Calculated properties

At the DFT-LDA level, a bilayer of ZrSSe (Se-Zr-S from the bottom) on GaSe midway between AbbA BaC and AbbA CbA stacking (sites lettered from the bottom, anions in capitals, strained to a common lattice) (remark: not checked against measurements) shows an energy with respect to the AbbA BaC stacking configuration of 3.52 meV per unit cell, a vertical separation between the closest atomic planes of neighboring layers of 3.099 angstrom and a change in electrostatic potential from the bottom vacuum to the top vacuum of -63.6 mV.

According to r2SCAN+rVV10, a bilayer of PtSSe (S-Pt-Se from the bottom) on GaS with its upper layer shifted 5/12 of the cell's long diagonal from AbbA AcB stacking (sites lettered from the bottom, anions in capitals, strained to a common lattice, AbbA BaC is at 1/3) (remark: not checked against measurements) has an energy with respect to the AbbA BaC stacking configuration of 8.46 meV per unit cell, a vertical separation between the closest atomic planes of neighboring layers of 3.156 angstrom and a change in electrostatic potential from the bottom vacuum to the top vacuum of 614.9 mV.

According to r2SCAN+rVV10, a bilayer of SnSSe (Se-Sn-S from the bottom) on GaSe with its upper layer shifted 1/6 of the cell's long diagonal from AbbA AcB stacking (sites lettered from the bottom, anions in capitals, strained to a common lattice, AbbA BaC is at 1/3) (remark: not checked against measurements) has an energy with respect to the AbbA BaC stacking configuration of 43.85 meV per unit cell, a vertical separation between the closest atomic planes of neighboring layers of 3.629 angstrom and a change in electrostatic potential from the bottom vacuum to the top vacuum of -339.7 mV.